Calculated properties

| Compound | Space group | System | Functional | Remark | ΔE_sub [eV] |
|---|---|---|---|---|---|
| AgCo4Ta | F-43m | substitutional Cu on the Ag site, substituted fraction x = 1/4 | DFT (PBEsol) | - | -0.38 |
| AgAu2RhMg4 | R-3m | substitutional Ca on the Mg site (next to 3 Ag, 4 Au, 6 Mg and 1 Rh), substituted fraction x = 1/16 | DFT (PBEsol) | - | 0.43 |
| stannite copper cadmium germanium selenide | I-42m | substitutional Pb on the Ge site, substituted fraction x = 1/8 | hybrid DFT (HSE06) | doubtful: it includes the strain energy of another functional's geometry | 0.71 |
| ZrRb2Cl4Br2 | C2/m | substitutional Y on the Zr site, substituted fraction x = 1/4 | DFT (PBEsol) | doubtful | 1.05 |